[r2SCAN+rVV10] Ti(0001) with 0.8×10¹⁴ I/cm² on its terrace, etch step *Ti + *I → TiI(g) (the Ti is an adatom, and takes I from the terrace), 1.19 nm² cell (remark: r2SCAN+rVV10's magnetism here may be an artefact): Ti-I distance at the transition state (a bond that the reaction forms) = 3.80 Å, Ti-I distance at the transition state (a bond that the reaction breaks, shorter of two) = 2.83 Å, Ti-I distance at the transition state (a bond that the reaction breaks, longer of two) = 3.29 Å, lower bound on the transition state's imaginary frequency = 30 cm-1